Computed values

Task: estimate the DFT (r2SCAN) result for (0001) cleavage through a layer of substitutional Sc on Ru sites in Ru [P63/mmc] (Sc coverage 3.95 atoms nm⁻² or 1 per 4 primitive 1×1 cells, no net cell charge, cleavage through a 2.13 Å interlayer gap, Sc on the relaxed free surface after separation).
Answer: work function Φ (of the face with Sc) 4.2 eV

Task: estimate the PBEsol (partly with r2SCAN force constants) + T-matrix and Boltzmann transport result for N on the O site in β-Ga2O3 [C2/m] (threefold-coordinated O site with two tetrahedral Ga neighbors, -1 charge state, free-carrier scattering neglected, defect concentration 1×10²⁰ cm⁻³) (remark: the same calculation in r2SCAN missed its lab check on dopants that give free carriers; the defect's scattering is probably a little low; the longest shear waves are probably too slow).
Answer: average phonon-defect scattering rate at 1 THz 0.052 ns⁻¹

Q: What does r2SCAN ΔSCF on r2SCAN+rVV10 geometries give for a C atom (in C5H5N; bonded to H and 2 C; one of 3 alike) of reacted pyridine (inserted into a surface Si-Si bond) on Si(100)-(2×1) with two F atoms per dimer, one at each end (θ = 0.85 nm⁻²) (remark: other products may be lower)?
A: The EB(C 1s) (adsorbate-free surface E_vac = 0, calibrated to one experimental line) is 290.14 eV.

Q: What does DFT (r2SCAN) give for wurtzite Al0.67Sc0.33N with C and O substituting for 4.17% and 4.17% of the anions, respectively (single-domain, fully relaxed Al32Sc16C2N44O2 supercell, one special quasi-random structure) (remark: not checked against measurements)?
A: The e33 is 2.51 C m⁻², the e31 is -0.72 C m⁻², the e15 is -0.24 C m⁻² and the effective piezoelectric stress coefficient e31,f of a clamped film is -2.21 C m⁻².

Q: What does a collision-limit estimate on CCSD(T)//PBE0-D3(BJ) give for the gas-phase reaction ZnMe(hfac) → ZnMe + hfac (hfac: hexafluoroacetylacetonato) (remark: not checked against measurements)?
A: The upper-limit estimate of log10(k∞ / s⁻¹) at T = 200 °C is -30.2, the upper-limit estimate of log10(k∞ / s⁻¹) at T = 300 °C is -21.6 and the upper-limit estimate of log10(k∞ / s⁻¹) at T = 400 °C is -15.4.

Q: What does CCSD(T)//ωB97X-D3(BJ) give for electron-impact cracking of AlOF gas to AlF⁺ + O + 2e⁻ (remark: not checked against measurements)?
A: The thermochemical threshold at 0 K is 13.81 eV.

Task: estimate the transition-state theory on RPBE result for Au/Ni(111) (single adatom) (remark: the same calculation in r2SCAN+rVV10 missed its lab check on barriers; only a scale, as the barrier is under 3 kT).
Answer: site-to-site jump frequency per path along the easiest direction at 25 °C 5e+10 s⁻¹, site-to-site jump frequency per path along the easiest direction at 100 °C 9.2e+10 s⁻¹, site-to-site jump frequency per path along the easiest direction at 250 °C 1.8e+11 s⁻¹ and site-to-site jump frequency per path along the easiest direction at 400 °C 2.7e+11 s⁻¹

Q: What does r2SCAN+rVV10 give for one N2 molecule in SiO2 (amorphous) (diffusion bottleneck of a single cell, in an Si7O7 ring, centered 2.08 Å from the closest atom of the guest-free glass, closest contact d(N–O) = 2.65 Å) (remark: not checked against measurements; a learned potential made the glass)?
A: The activation energy for permeation, from the gas phase to the top of the easiest path through the glass is 0.79 eV, the overall diffusion barrier along the optimal minimum-energy path (MEP) through the glass, referenced to the lowest-energy site is 1.07 eV and the ΔE_ZPE for the barrier to permeation is 0.05 eV.

Task: estimate the r2SCAN+rVV10 result for the reaction O-ZnEt* + H2O → O-Zn(OH)* + C2H6 (co-reactant's ligand exchange; following O-H* + ZnEt2 → O-ZnEt* + C2H6; the grafted Zn is bonded to one O and one OH of the surface) on hydroxylated wurtzite ZnO(0001) with 5.6 bridging OH/nm² (1.08 nm² surface cell) (remark: this method missed its lab check on barriers; the barrier may be largely the molecule's release from another site; the polar slab has an unscreened field).
Answer: forward reaction barrier from the adsorbed state 1.07 eV, transition-state energy relative to the separated reactants -0.17 eV and backward barrier from the adsorbed products 1.21 eV

Q: What does scalar-relativistic ωB97M-V give for the chromium–tin neutral-atom pair in isolation (lowest state found, referenced to the free atoms) (remark: not checked against measurements)?
A: The pair interaction energy at an interatomic distance of 0.7 Å is 605.2 eV, the pair interaction energy at an interatomic distance of 0.8 Å is 370.6 eV, the pair interaction energy at an interatomic distance of 0.9 Å is 240.0 eV, the pair interaction energy at an interatomic distance of 1 Å is 160.0 eV, the pair interaction energy at an interatomic distance of 1.1 Å is 106.7 eV and the pair interaction energy at an interatomic distance of 1.2 Å is 71.12 eV.

Task: estimate the LAK on r2SCAN geometries result for an O atom (bonded to 2 In and 2 Zn; 3.52 Å from the defect) at an O vacancy (charge +2; the missing O was bonded to 3 In and 1 Zn; nearest metals In at 2.4 Å, In at 2.5 Å, Zn at 2.7 Å, In at 2.9 Å and Zn at 3.1 Å) in non-crystalline In–Ga–Zn oxide with [In]:[Ga]:[Zn] = 5:1:6 (remark: such values missed their lab check; a learned potential made the glass).
Answer: ¹⁷O QCC (C_Q) 2.61 MHz

Task: estimate the transition-state theory on HSE06-D3(BJ)//r2SCAN+rVV10 result for the reaction [C6H5O]* + MoO2Cl2 → Cl* + [C6H5O]MoO2Cl at a full inhibitor layer of phenol (bound by phenol → C6H5O* + H*; 1.7 per nm²) on a-Si3N4 with 4.3 NH2/nm² and 4.3 NH/nm² (1.16 nm² supercell, gas pressure 10 Pa) (remark: not checked against measurements; its edge-sharing tetrahedra may be unusually reactive; one patch of a glass that a learned potential made; the slab has a lower form; with estimated vibrations).
Answer: common logarithm of the forward reaction rate coefficient (per second, from the adsorbed state) at 400 °C -2.3

Q: What does DFT (r2SCAN) give for Ti on the Ga site in GaN (spin magnetic moments of 0 and 1 μB in charge states +1 and 0, respectively) (remark: one charge would lose its carrier to a band)?
A: The configuration coordinate displacement ΔQ for the +1/0 transition is 1.10 amu^½ Å and the peak atomic displacement for the +1/0 charge-state pair is 0.10 angstrom.

Task: estimate the RPBE//r2SCAN+rVV10 result for the reaction Zr(acac)* + F* + Sn(acac)2(g) → Zr(acac)2* + SnF(acac)(g) at the added Zr atom (originally bonded to 6 F) on β-ZrF4(100) with one added ZrF4 unit (1.54 nm² surface cell) (remark: not checked against measurements).
Answer: reaction energy of ligand uptake -0.47 eV

Q: What does r2SCAN+rVV10 give for a shorted thin-film capacitor of wurtzite-structured AlN(0001) with Si-terminated NiSi2(111) as top and bottom electrodes (8 cation planes thick, fluorite-type NiSi2 strained to fit the film, abrupt single-domain model, planes counted from the interface that the polarization points away from) (remark: not checked against measurements; the electrode is strained by up to 5.8%; an electrode reconstructed)?
A: The local cation–anion polar displacement normal to the interface at cation plane 7 is 0.60 angstrom and the local cation–anion polar displacement normal to the interface at cation plane 8 is 0.62 angstrom.

Task: estimate the DFT (r2SCAN) result for a free-standing 2.95 nm thick (110) film of RuAl [Pm-3m] (14 atomic layers, with 7.9 N atoms/nm² adsorbed in an ordered layer on the top face) (remark: magnetic here, unlike the bulk, perhaps spuriously; functionals differ widely on its moments).
Answer: maximum atomic magnetic moment 0.34 μ_B, lowest signed atom-resolved magnetic moment (positive along the largest moment) -0.02 μ_B and Σμ_i over all atoms in the 29-atom cell 0.37 μ_B